## Al2Ga2AgCu3Te8 in C2
PET-OMAD-S (machine-learned potential) results
Voigt–Reuss–Hill shear modulus: 19.93 GPa
isotropic Young's modulus in the Voigt–Reuss–Hill (VRH) scheme: 52.98 GPa
highest phonon frequency at q = 0 for the cell used in the calculation: 310.6 1/cm
E_mix (ref. Cu2GaAlTe4 and Ag2GaAlTe4, both I-42m): 3.509 meV atom⁻¹
isotropic Poisson ratio (VRH): 0.329
speed of sound (longitudinal, polycrystalline): 3.717 km/s

## Bi4Au2Rh in C2/m, neutral v_Rh, 28 atoms per supercell, pure elements as reference
r²SCAN results
formation energy E_f: 0.51 eV

## K4Tl3CsS4 in Pm
TASK results
hole eff. mass (directional harmonic avg.): 2.816 m_e
median optical transition energy: 6.079 eV

## ZrNb2WN4 in P3m1, (11-20) surface, 4.5 Å film
PET-OMAD-S (machine-learned potential) results
specific surface energy: 2.25 J/m2

## TiTa3C4 (11-20) in R-3m, 6.2 Å thin film
HISS results
WF: 4.23 eV

## V2Pd in P4/nmm, neutral V-on-Pd antisite, 24-atom cell
PBEsol results
near-Fermi-level density of states (DOS, window half-width ≈ 0.4 eV): 1.048 states/eV per atom
spin polarisation of the electronic states near the Fermi level: -0.44 %
total spin moment per cell: 0.519 μ_B
maximum spin magnetic moment on a single atom: 0.296 μ_B

## Ru2CoNi2Al5 in P4/mmm
PBEsol results
softest optical mode frequency at q = 0 (negative if unstable): 92.14 1/cm

## Cu4Au in I4/mmm
PET-OMat-S (machine-learned potential) results
Voigt–Reuss–Hill shear modulus: 28.67 GPa
isotropic Young's modulus in the Voigt–Reuss–Hill (VRH) scheme: 80.50 GPa
elastic stiffness c11: 174.2 GPa
elastic stiffness c12: 116.5 GPa
elastic stiffness c13: 137.2 GPa
elastic stiffness c33: 138.5 GPa

## VHfS2Se2 in C2/m, nanosheet, 1L
PBEsol+DMFT results
computed band gap: 0.00 eV

## In6P2AsSb3 in Pm, Bi_Sb (site 3 of 3), 1/6 substitution
r²SCAN results
cell parameter a: 7.712 Å
cell length b: 4.437 Å
unit cell dimension c: 10.88 Å
average distance from the dopant site to its 4 nearest neighbors: 2.852 Å
relative change in mean atomic volume: 0.749 %

## InSbSnS in R3m
r²SCAN results
computed energy gap between occupied and unoccupied states: 0.000 eV

## CdAg2SiSSe3 (010) in Cm, 12.2 Å thin film
PBEsol results
ionization energy: 5.71 eV

## Al8Cu4Yb in Immm, neutral Cu_Al (10-fold site), supercell of 26 atoms
PBEsol+D3(BJ) results
near-Fermi-level density of states (DOS, window half-width ≈ 0.4 eV): 0.242 states/eV per atom

## Ir3Hf5 in P6_3/mcm, Sc_Hf (8-fold site), 1/20 substitution
PBEsol results
substitutional energy: -0.05 eV

## BaN6 in P2_1/m, As_N (site 5 of 6), 1/48 substitution
r2SCAN+rVV10 results
substitutional energy: 3.11 eV

## In2RuY6 in P-62m
r²SCAN results
near-Fermi-level density of states (DOS, window half-width ≈ 0.4 eV): 1.110 states/eV per atom

## Ag3AuSn2Ti2Te8 in C2
HSE06 results
remark: doubtful: it includes the strain energy of another functional's geometry
E_mix (ref. Ag2SnTiTe4 and Au2SnTiTe4, both Fmm2): 0.384 meV atom⁻¹

## PtPdTe2Se2 in Pc
SevenNet-0 (machine-learned potential) results
volume: 22.6 Å³ per atom

## Ni2RhSc3 (101) in P4/mmm, 9.0 Å thin film
r²SCAN results
WF: 3.54 eV

## GaCuPdHf (110) in F-43m, 8.8 Å thin film
HSE06 results
near-Fermi-level density of states (DOS, window half-width ≈ 0.2 eV): 0.419 states/eV per atom

## alpha-V2O5 (100), 3.5 Å thin film
HSE06 results
specific surface energy: 0.33 J/m2

## In4RbI5, (100)-oriented film, ~11 Å slab cut parallel to {310} of the cubic parent structure, with Au occupying the outermost In sites
mTASK results
computed band gap: 2.60 eV

## AlIn2Sc5 (100) in I4/mmm, 8.9 Å thin film
HSE06 results
remark: doubtful: it includes the strain energy of another functional's geometry
specific surface energy: 1.15 J/m2

## hexagonal FeBaO3, Ta_Fe (site 2 of 2), 1/6 substitution
HSE06 results
substitutional energy: -8.02 eV

## Co2Ir2Ru in P-3m1
SevenNet-l3i5 (machine-learned potential) results
Voigt–Reuss–Hill shear modulus: 100.0 GPa
isotropic Young's modulus in the Voigt–Reuss–Hill (VRH) scheme: 266.5 GPa
elastic stiffness c11: 493.4 GPa
elastic stiffness c12: 278.8 GPa
elastic stiffness c13: 131.6 GPa
elastic stiffness c33: 375.6 GPa

## Pd2Ag7 in P-31m, (0001) surface, 20.8 Å film
r2SCAN+SOC results
remark: doubtful: it includes the strain energy of another functional's geometry
specific surface energy: 0.94 J/m2

## Zn3HgCdTe5 in P1, neutral Hg_i, 30 atoms per supercell, pure elements as reference
r2SCAN+SOC results
remark: doubtful: it includes the strain energy of another functional's geometry
formation energy E_f: 1.83 eV

## RhCoYB2C in I-4m2
PBEsol results
volume: 11.2 Å³ per atom

## CoRhMnGe in F-43m
optB86b-vdW results
enthalpy of formation: -0.28 eV per atom

## Hf6ZnGa2 in P-62m
r²SCAN results
cell parameter a: 7.711 Å
unit cell dimension c: 3.422 Å

## AgAlSe2O8 in C2/m, Zn substituting for Al, 1 in 4
r²SCAN results
remark: doubtful
total spin moment per cell: 0.260 μ_B
maximum spin magnetic moment on a single atom: 0.189 μ_B

## CsInVCl6 in P312, (11-20) surface, 9.8 Å film
PBEsol results
remark: not the ground state; doubtful: the cells may differ in a second way, such as a distortion that only some of them made, so their differences needn't come from the stated change
WF: 4.54 eV